monoclinic In5Ga2P2As5 (space group No. 8), Pb substitutional on In (Pb_{In}) (site 1 of 5), 1 in 20 / LDA (remark: doubtful) / net μ_spin per cell: 0.194 Bohr magnetons / largest atomic spin magnetic moment: 0.020 Bohr magnetons
orthorhombic RuNiSi (space group No. 62) / HSE06 / electronic density of states near the Fermi level (within about 0.4 eV): 0.482 states/eV per atom
rhombohedral ordered Sn0.2Ge0.8S0.6Te0.4 (space group No. 160) / PBEsol / formation energy: -0.21 eV atom⁻¹
trigonal Y2Pd6Sb3 (space group No. 157), Sn substitutional on Sb (Sn_{Sb}), 1 in 9 / HSE06 (remark: doubtful: it includes the strain energy of another functional's geometry) / ΔE_sub: 0.22 eV
trigonal ordered Cd0.5Zn0.5O (space group No. 156), neutral Cd vacancy (V_{Cd}) (site 1 of 3), 36-atom cell / r2SCANh / computed largest spacing between adjacent energy levels near the Fermi level: 0.761 eV / computed ε(lowest unoccupied) − ε(highest occupied): 0.000 eV / net μ_spin per cell: 2 Bohr magnetons / largest atomic spin magnetic moment: 0.418 Bohr magnetons
Cd3HgSe4 (space group Pmn21), Ga substituting for Hg, 1 in 4 / r2SCAN / lattice parameter a: 8.680 Å / b-axis length: 7.512 Å / c-axis lattice parameter: 7.105 Å / average nearest-neighbor distance at the 4-coordinate dopant site: 2.467 Å / ΔV_atom/V_atom: -0.287 %
Pb3SnO6 (space group R-3), (11-20) surface, 5.9 Å film / HSEsol / VBM depth below vacuum: 5.93 eV
trigonal HfSn4Se10 (space group No. 164) / r2SCAN+D3(BJ) / formation energy: -0.66 eV atom⁻¹